Task: estimate the ωB97M-V//PBE0-D3(BJ) result for the gas-phase reaction Mo(CO)5(N2) → Mo(CO)4(N2) + CO (remark: this method missed its lab check).
Answer: bond strength as the dissociation enthalpy at T = 298 K 149.9 kJ mol⁻¹, reaction Gibbs free energy at 298 K and 1 bar 101 kJ mol⁻¹, reaction Gibbs free energy at 500 K and 1 bar 67 kJ mol⁻¹ and reaction Gibbs free energy at 700 K and 1 bar 32 kJ mol⁻¹

Q: What does PBE0-D3(BJ) give for the gas-phase reaction Sn(NMe2)3(OiPr) → Sn(NMe2)2(OiPr) + NMe2 (remark: not checked against measurements)?
A: The bond strength as the dissociation enthalpy at T = 298 K is 216.0 kJ mol⁻¹ and the reaction entropy at 298 K and 1 bar is 198 J/(mol K).

Q: What does PBE0-D3(BJ) give for the gas-phase reaction NiMe2(cod) → NiMe2 + cod (cod: 1,5-cyclooctadiene) (remark: not checked against measurements; a ground state's spin is unsure)?
A: The bond strength as the dissociation enthalpy at T = 298 K is 143.3 kJ mol⁻¹ and the reaction entropy at 298 K and 1 bar is 224 J/(mol K).

Task: estimate the CCSD(T)//PBE0-D3(BJ) result for the gas-phase reaction Pt(CO)4 → Pt(CO)3 + CO (remark: not checked against measurements).
Answer: bond strength as the dissociation enthalpy at T = 298 K 45.8 kJ mol⁻¹

Q: What does PBE0-D3(BJ) give for the gas-phase reaction LaCl2(OEt) → LaCl2 + OEt (remark: not checked against measurements)?
A: The bond strength as the dissociation enthalpy at T = 298 K is 469.1 kJ mol⁻¹ and the reaction entropy at 298 K and 1 bar is 166 J/(mol K).

Q: What does ωB97M(2)//PBE0-D3(BJ) give for the gas-phase reaction BMe2(hmds) → BMe2 + hmds (hmds: bis(trimethylsilyl)amido) (remark: not checked against measurements)?
A: The bond strength as the dissociation enthalpy at T = 298 K is 542.7 kJ mol⁻¹.

Q: What does CCSD(T)//PBE0-D3(BJ) give for the gas-phase reaction CoCp(CO)(N2) → CoCp(CO) + N2 (remark: a ground state's spin is unsure; a large T1 diagnostic)?
A: The bond strength as the dissociation enthalpy at T = 298 K is 67.1 kJ mol⁻¹.

Task: estimate the ωB97M(2)//PBE0-D3(BJ) result for the gas-phase reaction Pt(CO)3(NMe3) → Pt(CO)3 + NMe3 (remark: not checked against measurements).
Answer: bond strength as the dissociation enthalpy at T = 298 K 37.9 kJ mol⁻¹

Q: What does ωB97M(2)//PBE0-D3(BJ) give for the gas-phase reaction GaHMe2 → GaHMe + Me (remark: not checked against measurements)?
A: The bond strength as the dissociation enthalpy at T = 298 K is 321.7 kJ mol⁻¹.

Q: What does ωB97M(2)//PBE0-D3(BJ) give for the gas-phase reaction NbF4(NHMe) → NbF4 + NHMe (remark: not checked against measurements)?
A: The bond strength as the dissociation enthalpy at T = 298 K is 331.4 kJ mol⁻¹.

Q: What does ωB97M(2)//PBE0-D3(BJ) give for the gas-phase reaction ZrBr → Zr + Br (remark: not checked against measurements; spin-orbit coupling is treated only roughly; a ground state's spin is unsure)?
A: The bond strength as the dissociation enthalpy at T = 298 K is 390.4 kJ mol⁻¹.

Q: What does ωB97M(2)//PBE0-D3(BJ) give for the gas-phase reaction BiMe → Bi + Me (remark: not checked against measurements)?
A: The bond strength as the dissociation enthalpy at T = 298 K is 169.8 kJ mol⁻¹.

Q: What does PBE0-D3(BJ) give for the gas-phase reaction B(NHMe)3 → B(NHMe)2 + NHMe (remark: not checked against measurements)?
A: The bond strength as the dissociation enthalpy at T = 298 K is 474.1 kJ mol⁻¹ and the reaction entropy at 298 K and 1 bar is 193 J/(mol K).

Task: estimate the r²SCAN-D4//PBE0-D3(BJ) result for the gas-phase reaction ZrBr(OMe)3 → ZrBr(OMe)2 + OMe (remark: not checked against measurements).
Answer: bond strength as the dissociation enthalpy at T = 298 K 450.9 kJ mol⁻¹

Task: estimate the ωB97M-V//PBE0-D3(BJ) result for the gas-phase reaction Nb(OH)5 → Nb(OH)4 + OH (remark: not checked against measurements).
Answer: bond strength as the dissociation enthalpy at T = 298 K 401.2 kJ mol⁻¹, reaction Gibbs free energy at 298 K and 1 bar 355 kJ mol⁻¹, reaction Gibbs free energy at 500 K and 1 bar 322 kJ mol⁻¹ and reaction Gibbs free energy at 700 K and 1 bar 289 kJ mol⁻¹

Q: What does ωB97M-V//PBE0-D3(BJ) give for the gas-phase reaction Si(nBu)F3 → SiF3 + nBu?
A: The bond strength as the dissociation enthalpy at T = 298 K is 418.0 kJ mol⁻¹, the reaction Gibbs free energy at 298 K and 1 bar is 360 kJ mol⁻¹, the reaction Gibbs free energy at 500 K and 1 bar is 320 kJ mol⁻¹ and the reaction Gibbs free energy at 700 K and 1 bar is 279 kJ mol⁻¹.